First-principles data

| Crystal | Symmetry | System | Functional | Remark | Result |
|---|---|---|---|---|---|
| Ca3Mg2Al7 | - | film with its surfaces parallel to the (100) planes, thickness ≈ 14 Å, indices referred to the ordered cell, Sn substituted for the outermost Al | HSE06 | doubtful: a label or description may not fit the structure that was computed | density of electronic states g(E) within roughly 0.2 eV on either side of the Fermi level 0.343 states/eV per atom |
| La2PtSn2 | #12 | (010) slab, t_film = 7.0 Å | BEEF-vdW | - | density of electronic states g(E) within roughly 0.2 eV on either side of the Fermi level 0.867 states/eV per atom |
| V8Au | #139 | (110) slab, t_film = 18.8 Å | vdW-DF3-opt1 | - | density of electronic states g(E) within roughly 0.2 eV on either side of the Fermi level 1.256 states/eV per atom |
| PtBiSb | #198 | (001) slab, t_film = 6.6 Å | GAM | - | density of electronic states g(E) within roughly 0.2 eV on either side of the Fermi level 0.371 states/eV per atom |
| In2AlN2P | #44 | - | mBEEF | - | density of electronic states g(E) within roughly 0.2 eV on either side of the Fermi level 0.128 states/eV per atom |
| CoCu | R-3m | (11-20) surface, 3.7 Å film | HSE06 | - | density of electronic states g(E) within roughly 0.2 eV on either side of the Fermi level 0.234 states/eV per atom; highest spin moment of any atom 2.151 Bohr magnetons |
| Ti3Nb2Ru5 | #123 | (101) slab, t_film = 9.0 Å | r2SCAN | - | density of electronic states g(E) within roughly 0.2 eV on either side of the Fermi level 0.699 states/eV per atom |
| LaPdSn2 | #63 | - | optB88-vdW | - | density of electronic states g(E) within roughly 0.2 eV on either side of the Fermi level 0.458 states/eV per atom |
| CaLa2Pd | #62 | (110) slab, t_film = 9.0 Å | PBEsol | - | density of electronic states g(E) within roughly 0.2 eV on either side of the Fermi level 1.253 states/eV per atom |
| Rh2CoAl3 | #123 | (110) slab, t_film = 8.3 Å | LDA (VWN) | - | density of electronic states g(E) within roughly 0.2 eV on either side of the Fermi level 0.513 states/eV per atom; highest spin moment of any atom 0.000 Bohr magnetons |
| Sc2HfIr2 | #164 | (11-20) slab, t_film = 6.7 Å | HSE06 | - | density of electronic states g(E) within roughly 0.2 eV on either side of the Fermi level 0.686 states/eV per atom |
| D019 Ti3Sn | P63/mmc | (10-11) surface, 10.3 Å film | r2SCAN+SOC | - | density of electronic states g(E) within roughly 0.2 eV on either side of the Fermi level 1.195 states/eV per atom |
| Zr2Ti3RuN6 | C2/m | (010) surface, 4.6 Å film | HSE06 | - | density of electronic states g(E) within roughly 0.2 eV on either side of the Fermi level 0.484 states/eV per atom |
| Ca2Pd6Sb | #12 | - | LDA | - | density of electronic states g(E) within roughly 0.2 eV on either side of the Fermi level 0.474 states/eV per atom |
| Pt3Ag2 | #164 | (10-10) slab, t_film = 9.5 Å | r2SCAN | - | density of electronic states g(E) within roughly 0.2 eV on either side of the Fermi level 0.728 states/eV per atom |
| Pt7Cu4 | P-1 | (010) surface, 9.2 Å film | vdW-DF-cx | - | density of electronic states g(E) within roughly 0.2 eV on either side of the Fermi level 1.016 states/eV per atom |
| CaAuZn2 | - | film with its surfaces parallel to the (010) planes, thickness ≈ 10 Å, indices referred to the ordered cell, Sr substituted for the outermost Ca | BEEF-vdW | - | density of electronic states g(E) within roughly 0.2 eV on either side of the Fermi level 0.619 states/eV per atom |
| MgZr | P4/nmm | (100) surface, 9.2 Å film | vdW-DF3-opt1 | - | density of electronic states g(E) within roughly 0.2 eV on either side of the Fermi level 1.127 states/eV per atom |
| ThCd2 | #191 | (11-20) slab, t_film = 5.0 Å | HSE06 | doubtful | density of electronic states g(E) within roughly 0.2 eV on either side of the Fermi level 0.903 states/eV per atom |
| SrPtSb | #187 | (11-20) slab, t_film = 6.8 Å | LDA | - | density of electronic states g(E) within roughly 0.2 eV on either side of the Fermi level 0.801 states/eV per atom |
| FeB-type zirconium monogermanide | - | (001) slab, t_film = 13.4 Å | r2SCAN+SOC | - | density of electronic states g(E) within roughly 0.2 eV on either side of the Fermi level 0.474 states/eV per atom |
| VHfTaC3 | I4mm | - | SOGGA | - | density of electronic states g(E) within roughly 0.2 eV on either side of the Fermi level 0.481 states/eV per atom |
| AuAg | #51 | (001) slab, t_film = 5.0 Å | vdW-DF-cx | - | density of electronic states g(E) within roughly 0.2 eV on either side of the Fermi level 0.240 states/eV per atom |
| TiTa2W8 | #12 | (001) slab, t_film = 13.7 Å | PBEsol | - | density of electronic states g(E) within roughly 0.2 eV on either side of the Fermi level 0.774 states/eV per atom |
| TaPt2S3Se3 | #8 | 2D form, thickness 1 layer | HSE06+D3(BJ) | - | density of electronic states g(E) within roughly 0.2 eV on either side of the Fermi level 0.288 states/eV per atom |
| WNi3Zn2 | #123 | - | PBEsol | - | density of electronic states g(E) within roughly 0.2 eV on either side of the Fermi level 0.558 states/eV per atom; Hill-averaged shear modulus GH 91.62 GPa; VRH Young's modulus 238.4 GPa; elastic stiffness coefficient c11 340.6 GPa; elastic stiffness coefficient c12 123.1 GPa; elastic stiffness coefficient c13 161.4 GPa |
| LaScNi2Si2 | #164 | - | HISS | - | density of electronic states g(E) within roughly 0.2 eV on either side of the Fermi level 0.290 states/eV per atom |
| Hf4BiAsP2 | #187 | (11-20) slab, t_film = 7.5 Å | HISS | - | density of electronic states g(E) within roughly 0.2 eV on either side of the Fermi level 0.389 states/eV per atom |
| Ba4PtAg2 | #12 | - | r2SCAN | - | density of electronic states g(E) within roughly 0.2 eV on either side of the Fermi level 0.573 states/eV per atom |
| YIn6 | - | film with its surfaces parallel to the (100) planes, ca. 10 Å thick | vdW-DF3-opt1 | doubtful | density of electronic states g(E) within roughly 0.2 eV on either side of the Fermi level 0.544 states/eV per atom |
| YMn2Ga4 | I4/mmm | (101) surface, 12.1 Å film | PBEsol | - | density of electronic states g(E) within roughly 0.2 eV on either side of the Fermi level 0.671 states/eV per atom; DOS spin polarization near EF -21.98 %; highest spin moment of any atom 3.159 Bohr magnetons |
| ZrSnS2Te2 | Pm | sheet, 5 layers | HSEsol | - | density of electronic states g(E) within roughly 0.2 eV on either side of the Fermi level 0.203 states/eV per atom |